Computed values

HSEsol gives Li2TaNbRh2In2 in I-42d, tetragonal an energy of formation of -0.5 eV per atom.
HSE06 gives BaRu2O8 in Fddd, orthorhombic a calculated band gap of 1.4 eV.
r2SCAN gives VFeSi4 in P6_222, hexagonal a density of 5.07 g/cm³, an energy above competing phases of 168 meV/atom, a cohesive energy of 4.87 eV/atom and a states at Fermi level of 0.33 per eV per atom.
r2SCAN gives the Hf3P4(100) surface in I-43d, cubic a surface energy of 1.1 J/m².
r2SCAN predicts that Ta2V4O9 in P-3c1, trigonal has an energy of formation of -2.7 eV per atom.
r2SCAN predicts that Ta2WRu in Fm-3m, cubic has a net moment of 0.0 μB per atom.
Boltzmann equation in r2SCAN gives HfSnO4 in Pmmm, orthorhombic a share of the lattice thermal conductivity that is tunnelling between modes at 300 K by the Boltzmann equation in r2SCAN of 1.39 %, a ratio of the best direction's lattice thermal conductivity to the worst's at 300 K by the Boltzmann equation in r2SCAN of 1.82, a lattice thermal conductivity in its worst direction at 300 K by the Boltzmann equation in r2SCAN of 20.06 W/(m K), a mean width of the phonons, as a share of their frequency, at 300 K by the Boltzmann equation in r2SCAN of 1.09 % and a mean lattice thermal conductivity in r2SCAN at 300 K of 26.4 W/(m K).
r2SCAN gives PtGaO2 in P6_3/mmc, hexagonal a plasma frequency along a of 5.56 eV, a plasma frequency along b of 5.56 eV and a plasma frequency along c of 0.47 eV.